crystal; space group; system; measured; functional; calculated band gap [eV]
GeSeTe; Pmm2, #25; -; -; PBEsol+D3; 0.00
SiGeS2; Cm, #8; -; -; HSE06+D3(BJ); 0.64
CrRu2; Pnma; (100) surface, 10.3 Å film; -; TM; 0.00
(111) Y6Al2N surface; Fm-3m, #225; 21.9 Å thick; -; r2SCAN+SOC; 0.00
ScPb2BiO6; P21/c; (010) surface, 5.8 Å film; -; HSE06 hybrid DFT; 2.87
La2Rh2In3; C2/m, #12; -; -; r2SCAN+SOC; 0.00
(10-11) Zr5C4 surface; R-3m, #166; 5.7 Å thick; -; HSE06 hybrid DFT; 0.00
ZnIn2GeN4; I-42m; (100) surface, 7.1 Å film; -; r2SCAN meta-GGA; 0.00
Sc2PdAu; P4/mmm, #123; -; -; HISS; 0.00
RhAsTe; Pca21; -; -; HSE06 hybrid DFT; 0.97
MgLaNi2Si2; P-3m1, #164; -; -; HSE06 hybrid DFT; 0.00
Na5BrI4; I4/mmm; -; -; DFT-LDA; 3.34
Ba2SeTe; P4/mmm; (110) surface, 6.8 Å film; -; r2SCAN meta-GGA; 2.39
(100) ScZr2Ni2 surface; P4/mbm, #127; 7.3 Å thick; -; HSE06 hybrid DFT; 0.00
Pb2Sb2O4ICl; Amm2; -; -; HSE06 hybrid DFT; 2.81
(110) Tl5Br4I surface; C2/m, #12; 8.9 Å thick; -; DFT (PBEsol); 2.53
(11-20) SrPtGa surface; P-6m2, #187; 8.6 Å thick; -; MGGAC; 0.00
(11-20) Sr2IrZn surface; R3m, #160; 6.5 Å thick; -; vdW-DF; 0.00
(010) Ba2NiB2O6 surface; C2/m, #12; 7.9 Å thick; -; PBEsol+DMFT; 5.01
Ga2PbBr6; R3; -; -; optPBE-vdW; 2.29
ZrAuNi4; F-43m; -; -; DFT (PBEsol); 0.00
SrAc2S2H4; I4/mmm; -; -; HSEsol; 2.06
Sc4AgIn2Ga; R-3m; (10-10) surface, 7.0 Å film; -; HSE06 hybrid DFT; 0.00
ZnAs2; P43212; -; ZnAs2 (P21/c): band gap 0.92 eV; HSEsol; 1.67
LaPtPdIn; P-6m2; (11-20) surface, 11.5 Å film; -; r2SCAN+SOC; 0.00
Ag3SbO4; P4_122, #91; -; -; HISS; 1.92
TiNiGeSi; Pmn21; (100) surface, 3.8 Å film; -; DFT-LDA; 0.00
Pt5In; C2/m, #12; -; -; HSEsol; 0.00
ZrSnS3Te; Cm, #8; -; -; r2SCAN+D3(BJ); 0.00
BaSrNH; Cm, #8; -; -; HSE06 hybrid DFT; 2.69
(100) NaAlSe2 surface; I4/mcm, #140; 7.5 Å thick; -; DFT (PBEsol); 2.61
(100) Ag7Cu2 surface; P-1, #2; 14.4 Å thick; -; HISS; 0.00